Calculated properties

## oxygen vacancy in amorphous InGaZnO4, structure 5, 168 atoms per cell
HSE06 (relaxed in HSE06) results
remark: a learned potential made the glass; not checked against measurements; the RPA puts such levels lower in energy; corrected for the glass's own relaxation
thermodynamic (+2/0) level measured downwards from the conduction band minimum, with the site optimized separately for each charge state: -0.13 eV